At the optB88-vdW//r2SCAN+rVV10 level, an inhibitor layer of aniline (bound by aniline + OH* → C6H6N* + H2O) on wurtzite-structure (B4) CoO(0001) with 5.7 bridging OH per nm², standing in for the native oxide of cobalt (1.40 nm² supercell) (remark: r2SCAN+rVV10 missed its lab check on layers' densities and losses; this method nearly closes the oxide's gap) shows a stepwise reaction energy per added molecule for a coverage increase from 0 to 0.7 molecules/nm² of -0.20 eV, a stepwise reaction energy per added molecule for a coverage increase from 0.7 to 1.4 molecules/nm² of -0.20 eV, a stepwise reaction energy per added molecule for a coverage increase from 1.4 to 2.1 molecules/nm² of -0.24 eV, a stepwise reaction energy per added molecule for a coverage increase from 2.1 to 2.8 molecules/nm² of -0.30 eV, a stepwise reaction energy per added molecule for a coverage increase from 2.8 to 3.6 molecules/nm² of -0.03 eV and a stepwise reaction energy per added molecule for a coverage increase from 3.6 to 4.3 molecules/nm² of 0.24 eV. At the r2SCAN+rVV10 on rev-vdW-DF2 geometries level, an ordered monolayer of the silanetriol C2H8O3Si (O-H* + R-Si(OH)3 → O-Si(OH)2R* + H2O, R = ethyl) on (0001) face of α-quartz (SiO$_2$) carrying 9.7 geminal silanol groups per square nanometre (remark: not checked against measurements; the silanes aren't cross-linked; a small difference, which magnifies errors) shows a differential reaction energy per molecule from 3.25 to 4.87 molecules/nm² (negative = favorable) of -0.6 eV. At the RPBE//r2SCAN+rVV10 level, an inhibitor layer of HCOOH (bound by HCOOH → CHO2* + ½ H2) on bare Mo(110) (1.54 nm² cell) (remark: r2SCAN+rVV10 missed its lab check on layers' densities and losses; the full layer is bonded otherwise than a lone molecule) shows a stepwise reaction energy per added molecule for a coverage increase from 6.5 to 7.2 molecules/nm² of -0.78 eV. At the rev-vdW-DF2 level, an ordered monolayer of the phosphonic acid C10H6F17O3P (R-PO(OH)2 → RPO3H* + H*, R = 1H,1H,2H,2H-perfluorodecyl, H* on a surface anion) on bare Cu2O(111) (remark: not checked against measurements; a non-stoichiometric surface may be more stable; a small difference, which magnifies errors; at one density or more, includes a rearrangement of the surface; at one density or more, a proton has passed between the heads, so the equation gives their average form) shows a differential reaction energy per molecule from 2.15 to 3.23 molecules/nm² (negative = favorable) of -3.0 eV. According to ωB97M-V//r2SCAN+rVV10, an inhibitor layer of CF3COOH (bound by CF3COOH + OH* → C2O2F3* + H2O) on amorphous Al$_2$O$_3$ with 7.2 OH/nm² (1.11 nm² supercell) (remark: r2SCAN+rVV10 missed its lab check on layers' densities and losses; one patch of a glass that a learned potential made; the slab has a lower form) has a stepwise reaction energy per added molecule for a coverage increase from 0 to 0.9 molecules/nm² of -1.08 eV, a stepwise reaction energy per added molecule for a coverage increase from 0.9 to 1.8 molecules/nm² of -0.87 eV, a stepwise reaction energy per added molecule for a coverage increase from 1.8 to 2.7 molecules/nm² of -0.36 eV, a stepwise reaction energy per added molecule for a coverage increase from 2.7 to 3.6 molecules/nm² of -0.33 eV and a stepwise reaction energy per added molecule for a coverage increase from 3.6 to 4.5 molecules/nm² of 0.05 eV. At the HSE06-D3(BJ)//r2SCAN+rVV10 level, an inhibitor layer of butanethiol (bound by BuSH + F* → C4H9S* + HF) on amorphous HfO2 with 6.7 F per nm² (1.19 nm² cell) (remark: r2SCAN+rVV10 missed its lab check on layers' densities and losses; one patch of a glass that a learned potential made; sensitive to the site; the slab has a lower form; this layer may not form) shows a stepwise reaction energy per added molecule for a coverage increase from 0 to 0.8 molecules/nm² of -0.28 eV, a stepwise reaction energy per added molecule for a coverage increase from 0.8 to 1.7 molecules/nm² of -0.09 eV, a stepwise reaction energy per added molecule for a coverage increase from 1.7 to 2.5 molecules/nm² of -0.13 eV and a stepwise reaction energy per added molecule for a coverage increase from 2.5 to 3.3 molecules/nm² of 0.47 eV. At the HSE06-D3(BJ)//r2SCAN+rVV10 level, an inhibitor layer of acetic acid (bound by AcOH + NH2* → C2H3O2* + NH3) on amorphous Si3N4 with 4.3 NH2 and 4.3 NH per nm² (1.16 nm² cell) (remark: r2SCAN+rVV10 missed its lab check on layers' densities and losses; one patch of a glass that a learned potential made; the slab has a lower form) shows a stepwise reaction energy per added molecule for a coverage increase from 0 to 0.9 molecules/nm² of -0.70 eV, a stepwise reaction energy per added molecule for a coverage increase from 0.9 to 1.7 molecules/nm² of -0.55 eV, a stepwise reaction energy per added molecule for a coverage increase from 1.7 to 2.6 molecules/nm² of -0.45 eV, a stepwise reaction energy per added molecule for a coverage increase from 2.6 to 3.4 molecules/nm² of -0.47 eV and a stepwise reaction energy per added molecule for a coverage increase from 3.4 to 4.3 molecules/nm² of -0.37 eV. According to optB88-vdW on rev-vdW-DF2 geometries, an ordered monolayer of the carboxylic acid C13H10O2 (R-COOH → RCOO* + ½ H2, R = biphenyl-4-yl) on bare W(110) (remark: not checked against measurements; a small difference, which magnifies errors; at one density or more, a carboxylate has bent over, and binds through its carbon too) has a differential reaction energy per molecule from 3.54 to 4.04 molecules/nm² (negative = favorable) of -3.9 eV. At the RPBE//r2SCAN+rVV10 level, an inhibitor layer of methoxytrimethylsilane (bound by SiMe3(OMe) → SiC4H11O* + ½ H2) on bare TiN(100) (1.78 nm² cell) (remark: r2SCAN+rVV10 missed its lab check on layers' densities and losses; its electronic state is in doubt; this layer may not form) shows a stepwise reaction energy per added molecule for a coverage increase from 0 to 0.6 molecules/nm² of 0.68 eV, a stepwise reaction energy per added molecule for a coverage increase from 0.6 to 1.1 molecules/nm² of 0.82 eV, a stepwise reaction energy per added molecule for a coverage increase from 1.1 to 1.7 molecules/nm² of 0.58 eV, a stepwise reaction energy per added molecule for a coverage increase from 1.7 to 2.2 molecules/nm² of 0.89 eV and a stepwise reaction energy per added molecule for a coverage increase from 2.2 to 2.8 molecules/nm² of 2.93 eV. According to rev-vdW-DF2//r2SCAN+rVV10, an inhibitor layer of thiophene (bound by thiophene → C4H3S* + ½ H2) on clean (111) surface of copper (1.48 nm² supercell) (remark: r2SCAN+rVV10 missed its lab check on layers' densities and losses; the full layer is unfavourable at 200 °C and 100 Pa) has a stepwise reaction energy per added molecule for a coverage increase from 4 to 4.7 molecules/nm² of 0.16 eV and a stepwise reaction energy per added molecule for a coverage increase from 4.7 to 5.4 molecules/nm² of 1.36 eV. According to optB88-vdW//r2SCAN+rVV10, an inhibitor layer of pyridine (bound by pyridine + H* → C5H6N*) on amorphous TiO$_2$ with 4.1 OH/nm² (1.46 nm² supercell) (remark: r2SCAN+rVV10 missed its lab check on layers' densities and losses; one patch of a glass that a learned potential made) has a stepwise reaction energy per added molecule for a coverage increase from 0 to 0.7 molecules/nm² of -1.61 eV. At the RPBE//r2SCAN+rVV10 level, an inhibitor layer of acetylacetone (enol) (bound by Hacac → C5H7O2* + ½ H2) on clean (0001) surface of cobalt (1.47 nm² supercell) (remark: r2SCAN+rVV10 missed its lab check on layers' densities and losses) shows a stepwise reaction energy per added molecule for a coverage increase from 0 to 0.7 molecules/nm² of 0.70 eV, a stepwise reaction energy per added molecule for a coverage increase from 0.7 to 1.4 molecules/nm² of 0.90 eV, a stepwise reaction energy per added molecule for a coverage increase from 1.4 to 2 molecules/nm² of 0.73 eV, a stepwise reaction energy per added molecule for a coverage increase from 2 to 2.7 molecules/nm² of 2.23 eV and a stepwise reaction energy per added molecule for a coverage increase from 2.7 to 3.4 molecules/nm² of 2.93 eV. At the r2SCAN+rVV10 level, an inhibitor layer of 3-hexyne (bound by hexyne + H* → C6H11*) on H/Si(100)-(2×1) at one H per dimer atom (1.18 nm² supercell) (remark: this method missed its lab check on layers' densities and losses; this layer may not form) shows a stepwise reaction energy per added molecule for a coverage increase from 0 to 0.8 molecules/nm² of -2.11 eV, a stepwise reaction energy per added molecule for a coverage increase from 0.8 to 1.7 molecules/nm² of -2.22 eV, a stepwise reaction energy per added molecule for a coverage increase from 1.7 to 2.5 molecules/nm² of -2.22 eV, a stepwise reaction energy per added molecule for a coverage increase from 2.5 to 3.4 molecules/nm² of -1.89 eV and a stepwise reaction energy per added molecule for a coverage increase from 3.4 to 4.2 molecules/nm² of -0.45 eV. According to r2SCAN+rVV10 on rev-vdW-DF2 geometries, an ordered monolayer of the thiol C8H18S (R-SH → RS* + H*, R = octyl, H* on a surface anion) on bare wurtzite ZnO(10-10) (remark: not checked against measurements; a small difference, which magnifies errors) has a differential reaction energy per molecule from 2.98 to 3.98 molecules/nm² (negative = favorable) of -2.3 eV and a differential reaction energy per molecule from 3.98 to 4.47 molecules/nm² (negative = favorable) of -1.8 eV. At the r2SCAN+rVV10 level, an inhibitor layer of (dimethylamino)trimethylsilane (bound by SiMe3(NMe2) + H* → SiC3H9* + C2H7N) on native oxide of molybdenum, modeled as amorphous MoO$_3$ with 4.1 OH per nm² (1.46 nm² supercell) (remark: this method missed its lab check on layers' densities and losses; one patch of a glass that a learned potential made) shows a stepwise reaction energy per added molecule for a coverage increase from 0 to 0.7 molecules/nm² of -1.19 eV, a stepwise reaction energy per added molecule for a coverage increase from 0.7 to 1.4 molecules/nm² of -0.94 eV, a stepwise reaction energy per added molecule for a coverage increase from 1.4 to 2 molecules/nm² of -0.84 eV, a stepwise reaction energy per added molecule for a coverage increase from 2 to 2.7 molecules/nm² of -0.67 eV and a stepwise reaction energy per added molecule for a coverage increase from 2.7 to 3.4 molecules/nm² of -0.40 eV. According to r2SCAN+rVV10, an inhibitor layer of butylphosphonic acid (bound by BuPO3H2 → PC4H10O3* + ½ H2) on clean (0001) surface of ruthenium (1.57 nm² supercell) (remark: this method missed its lab check on layers' densities and losses) has a stepwise reaction energy per added molecule for a coverage increase from 0 to 0.6 molecules/nm² of -2.27 eV, a stepwise reaction energy per added molecule for a coverage increase from 0.6 to 1.3 molecules/nm² of -2.93 eV, a stepwise reaction energy per added molecule for a coverage increase from 1.3 to 1.9 molecules/nm² of -2.78 eV, a stepwise reaction energy per added molecule for a coverage increase from 1.9 to 2.5 molecules/nm² of -2.30 eV, a stepwise reaction energy per added molecule for a coverage increase from 2.5 to 3.2 molecules/nm² of -2.65 eV and a stepwise reaction energy per added molecule for a coverage increase from 3.2 to 3.8 molecules/nm² of -2.69 eV. According to optB88-vdW//r2SCAN+rVV10, an inhibitor layer of ethanol (bound by EtOH + OH* → C2H5O* + H2O) on m-ZrO$_2$($\bar{1}$11) hydroxylated with 4.5 bridging OH nm⁻² (1.33 nm² supercell) (remark: r2SCAN+rVV10 missed its lab check on layers' densities and losses) has a stepwise reaction energy per added molecule for a coverage increase from 0 to 0.8 molecules/nm² of -0.24 eV, a stepwise reaction energy per added molecule for a coverage increase from 0.8 to 1.5 molecules/nm² of -0.24 eV, a stepwise reaction energy per added molecule for a coverage increase from 1.5 to 2.3 molecules/nm² of -0.26 eV, a stepwise reaction energy per added molecule for a coverage increase from 2.3 to 3 molecules/nm² of -0.27 eV, a stepwise reaction energy per added molecule for a coverage increase from 3 to 3.8 molecules/nm² of -0.27 eV and a stepwise reaction energy per added molecule for a coverage increase from 3.8 to 4.5 molecules/nm² of -0.21 eV. At the rev-vdW-DF2 level, an ordered monolayer of the phosphonic acid C6H7O3P (R-PO(OH)2 → RPO3H* + H*, R = phenyl, H* on a surface anion) on adsorbate-free monoclinic WO$_3$(001) surface (remark: not checked against measurements; a small difference, which magnifies errors; at one density or more, protons moved, so the layer isn't quite the equation's product) shows a differential reaction energy per molecule from 1.84 to 3.69 molecules/nm² (negative = favorable) of -2.2 eV. According to r2SCAN+rVV10, an inhibitor layer of acetic acid (bound by AcOH → C2H3O2* + ½ H2) on bare Pt(111) (1.67 nm² cell) (remark: this method missed its lab check on layers' densities and losses) has a stepwise reaction energy per added molecule for a coverage increase from 0 to 0.6 molecules/nm² of -0.52 eV, a stepwise reaction energy per added molecule for a coverage increase from 0.6 to 1.2 molecules/nm² of -0.56 eV, a stepwise reaction energy per added molecule for a coverage increase from 1.2 to 2.4 molecules/nm² of -0.57 eV, a stepwise reaction energy per added molecule for a coverage increase from 2.4 to 3 molecules/nm² of -0.53 eV, a stepwise reaction energy per added molecule for a coverage increase from 3 to 4.2 molecules/nm² of -0.49 eV and a stepwise reaction energy per added molecule for a coverage increase from 4.2 to 4.8 molecules/nm² of -0.54 eV.